Calculated properties

Sb16Se21S3 in P-1; r²SCAN+rVV10; ρ: 5.58 g/cm3; decomposition energy ΔEd (compound minus competing phases): 2 meV per atom; energy of cohesion: 3.06 eV atom⁻¹
La3Cu3Bi4 intermetallic in I-43d, H at an interstitial site; the study of a defect (r²SCAN+rVV10, against HSE06's band edges); mid-gap defect formation energy in the most favourable chemical-potential limit: 1.36 eV
palladium germanide PdGe2 in I4/mcm; r2SCAN; shear elastic modulus: 28 GPa; tensile modulus: 77 GPa
Li3PS4 in Pmn21; r²SCAN+rVV10; shear elastic modulus: 14 GPa; tensile modulus: 38 GPa; vs lab value: Li3PS4 (amorphous): Young's modulus = 23 GPa (75Li2S-25P2S5 glass, approximate, ultrasonic velocities)
indium tantalum oxide InTa3O9 in P21/m; derived from a search for surface states (r²SCAN); fraction of the bulk semilocal band gap retained at the surface: 82 %
Ag3Au2Sn intermetallic in R32; r2SCAN; K0: 108 GPa
wolframite-type MnMoO4 in P2/c, neutral Mo vacancy; r2SCAN; change in total cell magnetization due to one vacancy: 0.00 μB
Laves phase CsBi2 (111) surface in Fd-3m; r²SCAN+rVV10; E_vac − EF: 2.34 eV
CdGa4Sb4Se in Cm; HSE06; computed energy gap: 0.74 eV
strontium gallium nitride Sr3Ga2N4 in Pnna, gap: HSE06, wavelength: 589, thickness: 500; r²SCAN with independent particles and HSE06's gap, where absorption reaches 1 per μm; absorption onset (α = 1 μm⁻¹): 2.90 eV
rock-salt RbI (311) surface; r2SCAN; surface energy: 0.19 J/m2
cesium lithium cadmium telluride CsLiCdTe2 in I-4m2; HSE06; computed energy gap: 2.38 eV
Ag16Al15BTe8Se24 in P1; HSEsol; average volume per atom: 24.9 Å³ per atom
Ni6SiS2 in I4mm; r2SCAN; K0: 157 GPa
ZnAlSbTe (112) surface in Pmm2; r²SCAN+rVV10; surface energy: 0.58 J/m2
B3 BeS; r2SCAN; ΔEf: -1.23 eV atom⁻¹; vs lab value: formation enthalpy = -234 kJ/mol (298 K)
Ca3BeON2 in P4/mmm; HSE06; computed Eg (direct): 2.38 eV; ρ: 2.89 g/cm3; decomposition energy ΔEd (compound minus competing phases): 10 meV per atom
ZrSi2O6 in C2/c, Ni at an interstitial site; r²SCAN, against HSE06's band edges; donor level below the CBM: 2.10 eV; acceptor transition level relative to the valence band maximum: 6.21 eV; depth of the deepest CTL from the closest band edge: 3.28 eV
Mg2Ni3Si-type Sm2Rh3Ga; r2SCAN; average volume per atom: 18.2 Å³ per atom
zircon-type SmAsO4; HSE06 (remark: 4f levels left out); computed energy gap: 6.09 eV
Nd6OsO12 in R-3; r2SCAN; average volume per atom: 15.2 Å³ per atom
B-type Dy2O3; the RPA on the bulk modulus (on r²SCAN's orbitals); RPA bulk modulus: 154 GPa; vs lab value: Dy2O3 (Ia-3): bulk modulus = 150 GPa (293 K)
In2Ge2O7 in Fd-3m; r²SCAN's harmonic phonons, and in part a learned potential's expansion of a structure that it relaxed and DFT didn't; zero-point renormalization of the band gap (r2SCAN phonons): -530 meV; Eg(300 K) − Eg(static) with r2SCAN phonons: -685 meV; dE_g/dT near 300 K (r2SCAN phonons): -0.909 meV/K
iron tantalum oxide FeTaO4 in I41md; r2SCAN; ρ: 7.51 g/cm3; decomposition energy ΔEd (compound minus competing phases): 16 meV per atom; energy of cohesion: 6.49 eV atom⁻¹
W; r²SCAN+rVV10; ΔEf: 0.00 eV atom⁻¹
altaite (PbTe); HSE06; computed Eg (direct): 1.15 eV; computed energy gap including spin-orbit interaction: 0.19 eV; vs lab value: smallest direct gap = 0.32 eV (rocksalt, 300 K, direct), band gap = 0.31 eV (rock salt, 300 K)
indium iridium selenide In7IrSe20 in P1, (1-10) slab; r²SCAN+rVV10; surface energy: 0.16 J/m2
CsHg(NO3)Br2 in P63/mmc; HSE06; computed energy gap: 4.35 eV
calcium zirconium nitride Ca4ZrN4 in P-1, substitutional vanadium on the Zr site; a hydrogen-like model (on r²SCAN's band mass) (remark: a hydrogen-like estimate); donor level below the CBM (HSE06): 0.03 eV; HSE06 trap depth of the deepest defect level, relative to the nearest band edge: 0.03 eV
PrPO4 in P21/c; HSE06 (remark: 4f levels left out); computed Eg (direct): 7.56 eV
AlPO4 in I-4; HSE06; computed Eg (direct): 7.79 eV
Fe2Co3Ga intermetallic in P-3m1, (10-13) slab; r2SCAN; surface energy: 2.50 J/m2